MgCdZn₃O₅ [R3m, no. 160] by PBE → formation energy -1.56 eV per atom
Cr₂WMoN₄ [P3m1, no. 156], P3m1 configuration, 4% heteroatomic pairs by LDA (remark: doubtful: it includes the strain energy of another functional's geometry) → formation energy -0.77 eV per atom